{"formula": "YIrZn intermetallic", "sg": "Cmcm", "xc": "HSE", "electronic density of states near the Fermi level (within about 0.2 eV) [states/eV per atom]": 0.399}
{"formula": "Ir2PdSi2 (iridium palladium silicide)", "sg": "P4/mbm", "case": "(100)-oriented surface, 7.0 Å thick film", "xc": "GGA-PBEsol", "surface energy [J m-2]": 2.33}